Calculated properties

PBEsol predicts that randomly placed Cu atoms on Al sites in Al3Sc (space group Pm-3m) (5.8 per 100 lattice sites, or 8% of the Al sites) has a r.m.s. atomic displacement √⟨u²⟩ relative to the lattice sites of 0.06 angstrom and an ε$_{max}$, largest principal strain against the volume-matched perfect crystal, in any cell, ±2 pp of 0.2 %.
PBEsol gives randomly distributed Nb_Al substitutional defects in NiAl (space group Pm$\bar{3}$m, #221) (starting from ferromagnetic order, with defects on 12% of aluminum positions, or 6.1 out of 100 sites in the crystal) a r.m.s. atomic displacement √⟨u²⟩ relative to the lattice sites of 0.07 angstrom and an ε$_{max}$, largest principal strain against the volume-matched perfect crystal, in any cell, ±2 pp of 1.3 %.
PBEsol predicts that randomly distributed F_Al substitutional defects in Al (space group Fm$\bar{3}$m, #225) (concentration of 5.8 per 100 host sites) (remark: many defects may have changed form on relaxing) has a r.m.s. atomic displacement √⟨u²⟩ relative to the lattice sites of 0.39 angstrom and an ε$_{max}$, largest principal strain against the volume-matched perfect crystal, in any cell, ±2 pp of 1.1 %.
PBEsol gives randomly distributed Mg_Rh substitutional defects in Rh (space group Fm$\bar{3}$m, #225) (concentration of 2.9 per 100 host sites) a r.m.s. atomic displacement √⟨u²⟩ relative to the lattice sites of 0.02 angstrom and an ε$_{max}$, largest principal strain against the volume-matched perfect crystal, in any cell, ±2 pp of 0.1 %.
PBEsol predicts that randomly distributed Ta_Ru substitutional defects in Ru (space group P6$_{3}$/mmc, #194) (concentration of 12.0 per 100 host sites) has a r.m.s. atomic displacement √⟨u²⟩ relative to the lattice sites of 0.06 angstrom and an ε$_{max}$, largest principal strain against the volume-matched perfect crystal, in any cell, ±2 pp of 0.5 %.
PBEsol predicts that randomly placed Ti atoms on Cu sites in Cu (space group Fm-3m) (5.8 per 100 lattice sites) has a r.m.s. atomic displacement √⟨u²⟩ relative to the lattice sites of 0.05 angstrom and an ε$_{max}$, largest principal strain against the volume-matched perfect crystal, in any cell, ±2 pp of 0.5 %.
PBEsol predicts that randomly distributed I_Ta substitutional defects in Ta (space group Im$\bar{3}$m, #229) (concentration of 6.0 per 100 host sites) has a r.m.s. atomic displacement √⟨u²⟩ relative to the lattice sites of 0.07 angstrom and an ε$_{max}$, largest principal strain against the volume-matched perfect crystal, in any cell, ±2 pp of 0.3 %.
PBEsol predicts that randomly distributed Ta_W substitutional defects in W (space group Im$\bar{3}$m, #229) (concentration of 6.0 per 100 host sites) has a r.m.s. atomic displacement √⟨u²⟩ relative to the lattice sites of 0.01 angstrom and an ε$_{max}$, largest principal strain against the volume-matched perfect crystal, in any cell, ±2 pp of 0.1 %.